{"formula": "orthorhombic silicon monoselenide", "sg": "Cmc2₁", "xc": "diffusion Monte Carlo on cohesion (with LDA's fixed nodes, against r2SCAN)", "correction by diffusion Monte Carlo to the cohesive energy [eV per atom]": 0.06}
{"formula": "orthorhombic Sr₂O(CN₂)", "sg": "Pnma", "xc": "diffusion Monte Carlo on cohesion (with LDA's fixed nodes, against r2SCAN)", "correction by diffusion Monte Carlo to the cohesive energy [eV per atom]": -0.10}
{"formula": "trigonal SrMg₂P₂", "sg": "P3̄m1", "xc": "diffusion Monte Carlo on cohesion (with LDA's fixed nodes, against r2SCAN+rVV10)", "correction by diffusion Monte Carlo to the cohesive energy [eV per atom]": -0.31}
{"formula": "orthorhombic (N₂H₆)(AsF₃)F₂", "sg": "Pnn2", "xc": "diffusion Monte Carlo on cohesion (with LDA's fixed nodes, against r2SCAN)", "correction by diffusion Monte Carlo to the cohesive energy [eV per atom]": 0.01}
{"formula": "monoclinic strontium thiocyanate", "sg": "C2/c", "xc": "diffusion Monte Carlo on cohesion (with LDA's fixed nodes, against r2SCAN)", "correction by diffusion Monte Carlo to the cohesive energy [eV per atom]": -0.05}
{"formula": "orthorhombic Ba₃MgO₄", "sg": "Amm2", "xc": "diffusion Monte Carlo on cohesion (with LDA's fixed nodes, against r2SCAN)", "correction by diffusion Monte Carlo to the cohesive energy [eV per atom]": -0.12}
{"formula": "Sr2Ca2Sb2O", "sg": "I4/mmm", "xc": "diffusion Monte Carlo on cohesion (with LDA's fixed nodes, against r2SCAN+rVV10)", "correction by diffusion Monte Carlo to the cohesive energy [eV per atom]": -0.32}
{"formula": "triclinic magnesium disulfate", "sg": "P1̄", "xc": "diffusion Monte Carlo on cohesion (with LDA's fixed nodes, against r2SCAN)", "correction by diffusion Monte Carlo to the cohesive energy [eV per atom]": -0.10}
{"formula": "monoclinic Be₂Si₂AsP₃", "sg": "C2", "xc": "diffusion Monte Carlo on cohesion (with LDA's fixed nodes, against r2SCAN+rVV10)", "correction by diffusion Monte Carlo to the cohesive energy [eV per atom]": -0.24}
{"formula": "(SOF3)(PF6)", "sg": "Pnma", "xc": "diffusion Monte Carlo on cohesion (with LDA's fixed nodes, against r2SCAN+rVV10)", "correction by diffusion Monte Carlo to the cohesive energy [eV per atom]": -0.13}
{"formula": "monoclinic Ca₂P₂Se₆", "sg": "P2₁/c", "xc": "diffusion Monte Carlo on cohesion (with LDA's fixed nodes, against r2SCAN)", "correction by diffusion Monte Carlo to the cohesive energy [eV per atom]": -0.04}
{"formula": "tetragonal Sr₃Sc₂O₆", "sg": "I4/mmm", "xc": "diffusion Monte Carlo on cohesion (with LDA's fixed nodes, against r2SCAN)", "correction by diffusion Monte Carlo to the cohesive energy [eV per atom]": -0.14}